First-principles data

Crystal & Symmetry & Functional & Result \\
\hline
AgAlBr4 & P-42c, #112 & a photodiode's simulation (drift-diffusion, with HSE06's gap and AMSET on r2SCAN's bands) & product of 3 dB bandwidth and QE 0.00 GHz; quantum efficiency η at λ = 355 nm 0.00 % \\
Ba2CeAg2S5 & C2/m & a photodiode's simulation (drift-diffusion, with HSE06's gap and carriers and r2SCAN+rVV10's spectrum) & product of 3 dB bandwidth and QE 0.00 GHz; quantum efficiency η at λ = 850 nm 0.00 % \\
MgO2 & Pa-3 & a photodiode's simulation (drift-diffusion, with HSE06's gap and AMSET on r2SCAN's bands) & product of 3 dB bandwidth and QE 0.00 GHz; quantum efficiency η at λ = 355 nm 0.00 % \\
Sb2O(SO4)2 & P41212 & a photodiode's simulation (drift-diffusion, with HSE06's gap and AMSET on r2SCAN's bands) & product of 3 dB bandwidth and QE 0.00 GHz; quantum efficiency η at λ = 248 nm 0.00 % \\
γ-Y2Si2O7 & - & a photodiode's simulation (drift-diffusion, with HSE06's gap and AMSET on r2SCAN's bands) & product of 3 dB bandwidth and QE 0.00 GHz; quantum efficiency η at λ = 193 nm 0.00 % \\
CdBeSe2 & Pna21 & a photodiode's simulation (drift-diffusion, with HSE06's gap and AMSET on r2SCAN's bands) & product of 3 dB bandwidth and QE 0.00 GHz; quantum efficiency η at λ = 470 nm 0.00 % \\
GeBrF & Pnma, #62 & a photodiode's simulation (drift-diffusion, with HSE06's gap and AMSET on r2SCAN's bands) & product of 3 dB bandwidth and QE 0.00 GHz; quantum efficiency η at λ = 355 nm 0.00 % \\
ZnHfN2 & P3m1, #156 & a photodiode's simulation (drift-diffusion, with HSE06's gap and AMSET on r2SCAN's bands) & product of 3 dB bandwidth and QE 0.00 GHz; quantum efficiency η at λ = 405 nm 0.00 % \\
alpha-Al2O3 & - & a photodiode's simulation (drift-diffusion, with HSE06's gap and AMSET on r2SCAN's bands) & product of 3 dB bandwidth and QE 0.00 GHz; quantum efficiency η at λ = 193 nm 0.00 % \\
Ba3Si2B6O16 & P-1 & a photodiode's simulation (drift-diffusion, with HSE06's gap and AMSET on r2SCAN's bands) & product of 3 dB bandwidth and QE 0.00 GHz; quantum efficiency η at λ = 430 nm 0.00 % \\
BaY2Si3O10 & P21/m & a photodiode's simulation (drift-diffusion, with HSE06's gap and AMSET on r2SCAN's bands) & product of 3 dB bandwidth and QE 0.00 GHz; quantum efficiency η at λ = 193 nm 0.00 % \\
AgAsS2 & R-3 & a photodiode's simulation (drift-diffusion, with HSE06's gap and AMSET on r2SCAN's bands) & product of 3 dB bandwidth and QE 0.00 GHz \\
calcite-type GaBO3 & R-3c, #167 & a photodiode's simulation (drift-diffusion, with HSE06's gap and AMSET on r2SCAN's bands) & product of 3 dB bandwidth and QE 0.00 GHz; quantum efficiency η at λ = 213 nm 0.00 % \\
orthorhombic MgGeN2 & Pna21, #33 & a photodiode's simulation (drift-diffusion, with HSE06's gap and AMSET on r2SCAN's bands) & product of 3 dB bandwidth and QE 0.00 GHz; quantum efficiency η at λ = 355 nm 0.00 % \\
SrGe(BO3)2 & R-3 & a photodiode's simulation (drift-diffusion, with HSE06's gap and AMSET on r2SCAN's bands) & product of 3 dB bandwidth and QE 0.00 GHz; quantum efficiency η at λ = 248 nm 0.00 % \\
Ba3Ca3Sb2N2 & P63/mmc, #194 & a photodiode's simulation (drift-diffusion, with HSE06's gap and carriers and r2SCAN+rVV10's spectrum) & product of 3 dB bandwidth and QE 0.00 GHz; quantum efficiency η at λ = 980 nm 0.00 % \\
chalcopyrite ZnSiAs2 & I-42d, #122 & a photodiode's simulation (drift-diffusion, with HSE06's gap and carriers and r2SCAN+rVV10's spectrum) & product of 3 dB bandwidth and QE 0.00 GHz; quantum efficiency η at λ = 850 nm 0.00 % \\
Zn4Se3S & P-43m, #215 & a photodiode's simulation (drift-diffusion, with HSE06's gap and AMSET on r2SCAN's bands) & product of 3 dB bandwidth and QE 0.00 GHz; quantum efficiency η at λ = 580 nm 0.00 % \\
K2MgGeTe4 & I-42m & a photodiode's simulation (drift-diffusion, with HSE06's gap and carriers and r2SCAN's spectrum) & product of 3 dB bandwidth and QE 0.00 GHz; quantum efficiency η at λ = 940 nm 0.00 % \\
stannite CuZn2GaSe4 & - & a photodiode's simulation (drift-diffusion, with HSE06's gap and carriers and r2SCAN's spectrum) & product of 3 dB bandwidth and QE 0.00 GHz; quantum efficiency η at λ = 980 nm 0.00 % \\
PdTeCl2 & P-1 & a photodiode's simulation (drift-diffusion, with HSE06's gap and carriers and r2SCAN+rVV10's spectrum) & product of 3 dB bandwidth and QE 0.00 GHz \\
LuYO3 & P63/mmc, #194 & a photodiode's simulation (drift-diffusion, with HSE06's gap and AMSET on r2SCAN's bands) & product of 3 dB bandwidth and QE 0.00 GHz; quantum efficiency η at λ = 266 nm 0.00 % \\
NaSi2N3 & Cmc21 & a photodiode's simulation (drift-diffusion, with HSE06's gap and carriers and r2SCAN's spectrum) & product of 3 dB bandwidth and QE 0.00 GHz; quantum efficiency η at λ = 940 nm 0.00 % \\
CaAl2O4 & Fd-3m, #227 & a photodiode's simulation (drift-diffusion, with HSE06's gap and AMSET on r2SCAN's bands) & product of 3 dB bandwidth and QE 0.00 GHz; quantum efficiency η at λ = 355 nm 0.00 % \\